Calculated properties

## GaP (F-43m), P vacancy at the intrinsic stacking fault on (111), charge +1, relative to its site in the bulk on the polar fault's lower-energy side
PBEsol on rescaled r2SCAN geometries (VASP) results
remark: not checked against measurements; a lower structure may be missing; uncertain by about 0.005 eV from the potential step across the fault
relative defect energy ΔE at a hexagonal (h) site 0.4 Å from the fault mid-plane towards the anion-polar face: -0.079 eV
segregation energy in a hexagonally stacked layer 2.8 Å from the fault centre towards the cation face: -0.014 eV

## gas-phase reaction Zr(MeCp)2Me(OMe) + NH3 → Zr(MeCp)2(NH2)(OMe) + CH4
transition-state theory on PBE0-D3(BJ) results
remark: not checked against measurements; the barrier from the reactants' complex may be much higher
decadic logarithm of the rate per molecule (s⁻¹) at T = 200 °C with 100 Pa of the co-reactant: -7.5
decadic logarithm of the rate per molecule (s⁻¹) at T = 300 °C with 100 Pa of the co-reactant: -5.8
decadic logarithm of the rate per molecule (s⁻¹) at T = 400 °C with 100 Pa of the co-reactant: -4.6

## bare (001)-oriented monoclinic WO$_3$ surface, ordered monolayer of the thiol C6H6S (R-SH → RS* + H*, R = phenyl, H* on a surface anion)
BEEF-vdW on rev-vdW-DF2 geometries results
remark: not checked against measurements; a small difference, which magnifies errors; at one density or more, protons moved, so the layer isn't quite the equation's product
energy change per molecule added on taking the packing density from 1.84 to 3.69 per nm² (negative if energy is released): -0.5 eV

## Si on B's site in free-standing monolayer h-BN
rev-vdW-DF2 results
most stable charge state for E$_F$ at midgap: 0.00 e

## the aqueous cleavage of the In-P bond of In(OH)2(H2O)-PH2 (a cluster model of InP) by HBr, 3 further explicit waters, etchant at 1 mol/L, its parts already together, a path on which the metal first binds the new group
r2SCAN-D4/SMD//B3LYP-D4 results
remark: this method missed its lab check; a lower path may exist; the metal has fewer neighbors than in many solids, so may react far more easily than its film; the metal may hold too few waters; ωB97M-V's barriers on metals are below measured ones
Gibbs energy of activation at 25 °C taken as the largest increase from the reactants or any preceding minimum: 117.6 kJ/mol
log10 k (Eyring, per bond, k in s⁻¹, 25 °C, 1 M preassociated etchant): -7.8

## aqueous conversion of [Co(CH3S)(H2O)5]⁺ (octahedral, quartet, ligand bound by 1 thiol S) to [Co(CH3S)(H2O)4]⁺ (trigonal bipyramidal, quartet, ligand bound by 1 thiol S), balanced by liquid water; ligand, in any protonation state: methanethiolate
LC-ωPBE-D3(BJ)/SMD//B3LYP-D4 with no outer waters results
remark: not checked against measurements
standard free energy change ΔG° at 25 °C: -1.9 kJ/mol

## bare Ru(0001), surface Ru atom (bonded to 9 Ru, and to I of the adsorbate; level with the adsorbate-free surface's top heavy atom; one of 9 alike) beside reacted TiI4 (split into I3Ti (on Ru) and I (on Ru)), coverage 0.99 per nm²
r2SCAN on r2SCAN+rVV10 geometries results
remark: other products may be lower
ground-state Bader charge of Ru: -0.01 e
q$_{Bader}$(Ru) with the core hole (hole charge included): -0.28 e
spread of initial-state Ru 3d5/2 binding-energy shifts over like sites (maximum minus minimum): 0.13 eV

## a-SiO$_2$ slab with 4.1 surface OH per nm², reaction C8H11O3Si* + H* → C8H12O3Si at a full inhibitor layer of trimethoxy(phenyl)silane (bound by SiPh(OMe)3 + H* → SiC8H11O2* + CH4O; 2.1 per nm²), simulation cell cross-section 1.45 nm²
ωB97M-V//r2SCAN+rVV10 results
remark: r2SCAN+rVV10 missed its lab check on layers' densities and losses; one patch of a glass that a learned potential made; the reference surface relaxed to a lower form; the slab has a lower form
activation energy E$_a$: 1.80 eV
reaction energy to the adsorbed products: 1.72 eV
overall reaction energy to the desorbed, non-interacting products: 3.01 eV
by-product desorption energy: 1.29 eV

## Si on Hf's site in a stack of amorphous HfO2 and amorphous SiO2 between TiN(001) electrodes with 1.7 more O per nm², 3.4 Å from the electrode's outer plane at interface 1 (with the amorphous HfO2), in the amorphous HfO2, at a site bonded to 1 N + 6 O, 8.6×10¹³ per cm²
PBEsol results
remark: one site in one model
Bader charge transfer from defect to electrode, in electrons gained by the electrode: -0.03
q$_B$(Si), the net Bader charge: 3.19 e

## the reaction COH* → OH* + C* on Al-terminated γ-TiAl(110)
r2SCAN+rVV10//rev-vdW-DF2 results
remark: the same calculation in rev-vdW-DF2 missed its lab check; the slab's lower magnetic state isn't used
activation energy (E$_a$) relative to the adsorbed reactant state: 0.09 eV

## Si(100)-(2×1), with one H on each dimer atom, band of the bend of SiH bonded to Ru and three Si (the lower in wavenumber of 2 such; one mode per cell) at the reacting site after the step Si-H* + RuCp2 → Si-Ru(C5H5)* + CpH, 1.2 nm² cell
r2SCAN+rVV10 results
remark: the product may have lower forms
harmonic frequency: 618 cm-1
ν̃_harm with H replaced by ²H: 453 cm-1

## rhenium occupying one molybdenum site in a single layer of 2H-MoS$_2$ in vacuum with both in-plane lattice constants reduced by 2%
r2SCAN+rVV10 results
remark: such values missed their lab check
(+1/0) thermodynamic transition level above the valence band edge: 1.40 eV
(+1/0) thermodynamic transition level below the conduction band edge: 0.62 eV
vacuum-aligned ε(+1/0): -4.70 eV
(0/-1) thermodynamic transition level above the valence band edge: 2.17 eV
(0/-1) thermodynamic transition level below the conduction band edge: -0.14 eV
vacuum-aligned ε(0/-1): -3.93 eV

## a free-standing (111) film of 5 cation layers cut from polar orthorhombic (Pca21) Hf0.5Zr0.5O2, polar axis c, Hf and Zr in alternate planes, with 4 × (O replaced by NH) on each face per 45 Å² cell
PBEsol on r2SCAN+rVV10 geometries results
remark: not checked against measurements; includes the effect of the field from its faces' net charge
surface excess energy per unit area, averaged over the top and bottom surfaces and referenced to the crystal and free NH$_3$ and H$_2$O at 0 K: 2.842 J/m2
energy with respect to the bulk monoclinic (P21/c) phase and isolated NH$_3$ and H$_2$O molecules at 0 K: 860.3 meV per cation
reaction energy relative to the bare film per O replaced by NH, with NH$_3$ consumed and H$_2$O released (negative if favorable): 1.056 eV

## amorphous Al2O3 with 7.2 OH per nm², surface O atom (bonded to 2 Al; 2.2 Å below the adsorbate-free surface's top heavy atom) beside reacted MoF6 (split into F5MoO (with O from the slab, with no bond to the surface) and F (on Al)), coverage 0.90 per nm²
HSE06 ΔSCF on r2SCAN+rVV10 geometries results
remark: its lab check passed, but had no case like this; one small patch, and a learned potential made the glass; the surface is metastable, as it has a lower form; includes a rearrangement of the slab; other products may be lower
O 1s XPS peak position on a binding-energy scale zeroed at the adsorbate-free surface's vacuum level and calibrated with one measured line: 535.42 eV
O 1s binding energy shift relative to the substrate peak: -0.57 eV

## chlorinated monoclinic HfO2(-111), with 9.2 Cl per nm², reaction Hf* + 4 Cl* → Hf vacancy + HfCl4(g) at a top Hf atom (originally bonded to 4 O and 3 Cl), 1.31 nm² cell
ωB97M-V//r2SCAN+rVV10 results
remark: not checked against measurements; includes the strain of a crowded layer; may include a rearrangement of the surface
E$_{des}$(etch product): 1.77 eV

## the reaction CHCC* → CH* + C2* on Cu(111)
optB88-vdW//rev-vdW-DF2 results
remark: the same calculation in rev-vdW-DF2 missed its lab check
activation energy (E$_a$) relative to the adsorbed reactant state: 1.80 eV

## isolated neutral He–Mg atom pair, lowest electronic state found, positive when Mg carries the partial positive charge
scalar-relativistic r2SCAN results
dipole moment at a separation of 2 Å: -2.24 D
dipole moment at a separation of 2.2 Å: -1.73 D
dipole moment at a separation of 2.4 Å: -1.29 D
dipole moment at a separation of 2.6 Å: -0.93 D
dipole moment at a separation of 2.8 Å: -0.67 D
dipole moment at a separation of 3 Å: -0.47 D

## amorphous In-Ga-Zn-O (In:Ga:Zn = 5:1:3), Zn atom (bonded to 5 O; to 4 O without the defect; 2.87 Å from the defect) at an O vacancy holding one H (charge -1; as H on metal; the missing O was bonded to 1 Ga and 2 Zn; nearest metals In at 1.6 Å, In at 1.8 Å, Zn at 1.9 Å, Zn at 3.5 Å and In at 3.6 Å)
HSE06 on r2SCAN geometries results
remark: such values missed their lab check; a learned potential made the glass; it may ionize in a larger cell; metals trap two of the electrons, and in HSE06 such forms are almost never as stable as charge +1
⁶⁷Zn quadrupolar coupling constant C_Q: 17.6 MHz

## gaseous MnBr(CO)2⁻, quartet, anion of: bromodicarbonylmanganese
ωB97X-D3(BJ) results
remark: a ground state's spin is unsure
distance between Mn and Br: 2.418 Å
manganese–carbon distance (centre to ligand): 1.906 Å
θ(Br–Mn–C): 142 deg
C–Mn–C interatomic angle: 77 deg

## cyclo[CH$_2$CH$_2$CHCHCH] on Ru/Si-terminated CsCl-type RuSi(110)
rev-vdW-DF2 results
Bader net charge Q$_{ads}$: -0.23 e
ΔΦ upon adsorption (1 adsorbate per 0.97 nm²): -0.73 eV
largest harmonic frequency of the adsorbed species: 3080 cm-1

## nickel disilicide (Fm-3m), free-standing 4.97 nm thick (111) film, 48-atomic-layer slab, Si-terminated on both sides, unrelaxed spacing of 0.78 Å to the subsurface Ni layer
RPBE on rescaled r2SCAN geometries results
remark: not checked against measurements
excess energy with respect to bulk at 0 K: 0.030 eV per atom
(E − E$_{bulk}$)/A at 0 K (A the nominal surface area): 0.89 J/m2

## Al on Ti's site in amorphous Ti42Si8N50, mean over sites
PBEsol on r2SCAN geometries results
remark: not checked against measurements; a learned potential made the glass; other atoms move most in some hops; some hops differ from the host atom's; sites were chosen for an easy hop of the host's atom
vacancy-hop activation energy relative to Ti self-diffusion (migration barrier difference minus binding energy): -0.71 eV

## Si2H6 adsorbed on Mo(110), with half a layer of O in threefold hollows (2×1), coverage 0.89 per nm², intact
rev-vdW-DF2 results
remark: not checked against measurements; partly dissociated, with a bond stretched by over 18%
adsorption energy, defined as E(adsorbate/surface) − E(surface) − E(free adsorbate): -1.64 eV

## w-AlN with 25% of the cation sites occupied by Mg and 25% by Zr (dopants in fully substituted c-axis columns), Al$_{24}$Mg$_{12}$Zr$_{12}$N$_{48}$ supercell, zero stress, monodomain
r2SCAN+rVV10 results
remark: this method missed its lab check
piezoelectric strain constant d$_{33}$: 22.9 pm/V
piezoelectric strain constant d$_{31}$: -8.2 pm/V
piezoelectric strain constant d$_{15}$: -2.3 pm/V
d$_{33,f}$ with in-plane substrate clamping, along c: 13.60 pm/V

## hydrogenated amorphous silicon carbonitride (SiCN:H) with 21% H (modelled as Si46N32C26H28), reaction Si-H + NH3 → Si-NH2 + H2 of one molecule with one Si-H bond, at one 1.47 Å bond picked as typical, with the attacked Si bonded to 1 H, 2 N and 1 C, and the leaving H to 1 Si
rev-vdW-DF2 on r2SCAN+rVV10 geometries results
remark: not checked against measurements; the glass is a bond-switching model; this glass's gap and easiest reactions may be those of defects
pre-reaction complex (PRC) formation energy from the free gas molecule and the empty glass host: 0.41 eV

## Co adatom on Rh(100)
transition-state theory on PBEsol with r2SCAN+rVV10's prefactor results
remark: the same calculation in r2SCAN+rVV10 missed its lab check on barriers
hopping rate per path in the easiest direction at 25 °C: 0.0034 s⁻¹
hopping rate per path in the easiest direction at 100 °C: 3.6 s⁻¹
hopping rate per path in the easiest direction at 250 °C: 10000 s⁻¹
hopping rate per path in the easiest direction at 400 °C: 820000 s⁻¹

## cubic aluminum monophosphide, F atom occupying a P lattice site, neutral, off-site F, vacancy–interstitial-like, defect concentration 1×10²⁰ cm⁻³
PBEsol (partly with r2SCAN force constants) + T-matrix and Boltzmann transport results
remark: the same calculation in r2SCAN missed its lab check
mode-averaged phonon-defect scattering rate at 1 THz with only the interatomic force constants (IFCs) perturbed: 0.50 ns⁻¹
mode-averaged phonon-defect scattering rate at 1.5 THz with only the interatomic force constants (IFCs) perturbed: 4.2 ns⁻¹
mode-averaged phonon-defect scattering rate at 2 THz with only the interatomic force constants (IFCs) perturbed: 42 ns⁻¹
mode-averaged phonon-defect scattering rate at 3 THz with only the interatomic force constants (IFCs) perturbed: 100 ns⁻¹
mode-averaged phonon-defect scattering rate at 4 THz with only the interatomic force constants (IFCs) perturbed: 94 ns⁻¹
mode-averaged phonon-defect scattering rate at 6 THz with only the interatomic force constants (IFCs) perturbed: 120 ns⁻¹

## underdense amorphous InGaZnO$_4$ of density 4.75 g/cm³, O atom (bonded to 2 In and 1 Ga; 2.40 Å from the defect) at interstitial H (charge -1; as H on metal; nearest metals Ga at 1.5 Å, In at 3.0 Å, Ga at 3.2 Å, Ga at 3.4 Å and Ga at 3.5 Å)
LAK on r2SCAN geometries results
remark: such values missed their lab check; a learned potential made the glass; usually not the lowest form at this charge
¹⁷O quadrupolar coupling constant C_Q: 3.22 MHz

## Cl-covered Ir(111) (5.9 Cl atoms per nm² on the terrace), etch step *IrCl3 + *Cl → IrCl4(g) (the Ir is an adatom, and takes Cl from the terrace), 1.02 nm^2 surface supercell
rev-vdW-DF2//r2SCAN+rVV10 results
remark: not checked against measurements; the open-shell product is less sure
reaction energy with the separated products as the final state: 4.20 eV
E$_{des}$ of the gaseous product: 3.75 eV
desorption energy of the gaseous product relative to its most stable adsorbed state found: 4.21 eV

## gas-phase dissociation NMe2Pr → CH3NCH2CH2CH3 + CH3, parent molecule: N,N-dimethylpropylamine
CCSD(T)//ωB97X-D3(BJ) results
remark: not checked against measurements
BDE at 0 K: 3.27 eV

## gas-phase dissociative electron attachment e⁻ + SiCl2(OMe2) → SiCl(OMe2)⁻ (as loosely held pieces) + Cl
B2GP-PLYP-D3(BJ)//ωB97X-D3(BJ) results
remark: not checked against measurements
thermodynamic threshold (T = 0 K): 3.67 eV

## Pca2₁ HfO$_2$ with 6.25% In on cation sites, compensated by vacancies on 1.56% of O sites, (001) film, +2% biaxial strain, Hf$_{30}$In$_2$O$_{63}$ SQS cell, single domain, axis 1 = long axis, axis 3 ∥ P (fluorite reference)
r²SCAN results
remark: not checked against measurements
elastic stiffness C$_{44}$: 84 GPa
elastic stiffness C$_{55}$: 61 GPa
elastic stiffness C$_{66}$: 97 GPa